[TASK] complex of added oxygen and a trivalent carbon center (back-bonded to three Si) near the interface in SiO₂-covered polar-face 4H-SiC, 0.9 Å from the SiO₂/4H-SiC(000-1) C-face interface (interface 2), on the 4H-SiC side (remark: one site in one model; a lower structure may be missing; the same calculation in HSE06 missed its lab check): Et − Ev (+1/0), 4H-SiC = 0.40 eV